DFT results

band alignment (HSE06, as a correction to r2SCAN+rVV10) gives a (110) slab of MgHgGeS<sub>4</sub> in I-4 (against: ZnO) a HSE06 CBO vs. ZnO of 0.04 eV, a hole barrier height Φ<sub>h</sub> from ZnO (HSE06) of 0.08 eV and a HSE06 min(CBO, VBO) vs. ZnO of 0.04 eV. DD-r2SCANH with spin-orbit coupling gives CsLiO in P4/nmm an E<sub>g</sub>^dir − E<sub>g</sub> (DD-r2SCANH) of 0.12 eV. r2SCAN gives 10^18 cm⁻³ Nb-doped WS<sub>2</sub> from growth at 1100 °C and anion share 0.1 a log10 of the hole concentration in cm⁻³ of 17.55, an acceptor ionization energy of 0.110 eV, a common logarithm of the solubility per cubic centimeter of 20.44 and a supersaturation of the dopant of -1.13 eV. r2SCAN gives Rb<sub>3</sub>ZnH<sub>5</sub> in I4/mcm a volume per atom of 19.8 Å3/atom.